DFT results

We ran r2SCAN+rVV10 on TiS2 (P-3m1) (+3% biaxial strain in the (0001) plane, other dimensions held) and found that its energy difference ΔE with respect to the unstrained lattice is 18.35 meV atom⁻¹ and its avg. in-plane stress (+ = tension) is 4.983 GPa.
When ordered Ta$_{0.4}$Nb$_{0.6}$C (Immm) (+0.75% uniaxial deformation along [100]) is calculated with revPBE, the volume per atom is 11.4 Å3/atom.
When ordered CuIn$_{0.5}$Al$_{0.5}$O$_{2}$ (P$\bar{3}$1m) is calculated with PBE, the ρ is 5.683 g cm⁻³, the mean NN distance is 1.926 Å, the unit-cell parameter a is 5.397 Å and the lattice constant c is 11.57 Å.
When Ti$_{3}$Se$_{2}$O$_{4}$ (C2) (+1.5% equibiaxial strain in (001)) is calculated with PET-OMat-S (machine-learned potential), the volume per atom is 25.8 Å3/atom.